Computed values

MgZn₅O₆ in P3̄m1, trigonal, under uniaxial strain of +0.5% in the [0001] direction
functional: r2SCAN
static dielectric constant κ: 21

ordered In₀.₄Ga₀.₄Al₀.₂As₀.₄P₀.₆ in Cm, monoclinic
functional: PBEsol
remark: doubtful
static dielectric constant κ: 14